amorphous indium gallium zinc oxide with an atomic ratio of In:Ga:Zn = 2:3:1, Ga atom (bonded to 5 O; 2.84 Å from the defect) at interstitial H (charge -1; as H on metal; nearest metals Ga at 1.5 Å, Ga at 2.4 Å, Ga at 2.8 Å, Ga at 3.1 Å and Ga at 3.3 Å)
functional: LAK on r²SCAN geometries
remark: such values missed their lab check; a learned potential made the glass; usually not the lowest form at this charge; includes a lasting rearrangement of the glass
⁷¹Ga quadrupolar coupling constant C_Q: -23.0 MHz

amorphous In-Ga-Zn oxide (In:Ga:Zn = 1:2:1), Ga atom (bonded to 4 O at 1.82 to 1.93 Å) (the lower in coupling of 2 such), defect-free, quenched sample 7
functional: HSE06 on r²SCAN geometries
remark: such values missed their lab check; a learned potential made the glass
⁷¹Ga quadrupolar coupling constant C_Q: -11.4 MHz

amorphous GaZnO_x (Ga/Zn = 2/1), Ga atom (bonded to 4 O; 3.25 Å from the defect) (the higher in coupling of 2 such) at an O vacancy holding two H (charge 0; as two H on metals; the missing O was bonded to 2 Ga and 1 Zn; nearest metals Ga at 2.0 Å, Zn at 2.0 Å, Ga at 2.3 Å, Ga at 3.2 Å and Ga at 3.2 Å)
functional: DFT-r2SCAN
remark: such values missed their lab check; a learned potential made the glass
⁷¹Ga quadrupolar coupling constant C_Q: 24.3 MHz
quadrupole asymmetry parameter η: 0.59

amorphous GaZnO_x (Ga/Zn = 1/2), Ga atom (bonded to 4 O; 3.79 Å from the defect) at interstitial H (charge -1; as H on metal; nearest metals Ga at 1.5 Å, Ga at 2.6 Å, Zn at 2.9 Å, Zn at 3.0 Å and Ga at 3.1 Å)
functional: DFT-r2SCAN
remark: such values missed their lab check; a learned potential made the glass; usually not the lowest form at this charge; includes a lasting rearrangement of the glass
⁷¹Ga quadrupolar coupling constant C_Q: 12.1 MHz
quadrupole asymmetry parameter η: 0.76